## SrCO3 (101) (Pnma) on SrTe (100) (Fm-3m)
r2SCAN+rVV10 results
work of separation: 0.468 J/m²
shortest distance across: 2.49 Å
interface dipole: -1.09 eV

## YSi2 (10-10) (P6/mmm) on ThOS (001) (P4/nmm)
r2SCAN+rVV10 results
remark: this method failed a lab check: work of separation
work of separation: 0.932 J/m²